Within at 1550 nm, r2SCAN carried to HSE06's gap by Miller's rule, monoclinic NaPS3 (space group Cc, monoclinic) (wavelength: 1550) is found to have a maximum phase-matched effective nonlinear coefficient at 1550 nm of 9.89 pm/V, a phase-matched second-harmonic figure of merit d_eff²/n³ at a fundamental wavelength of 1550 nm of 13.59 pm²/V², a Kurtz–Perry effective NLO coefficient dKP at a fundamental wavelength of 1550 nm of 8.98 pm/V and a max. d_SHG (all polarizations parallel, λ = 1550 nm) of 12.94 pm/V.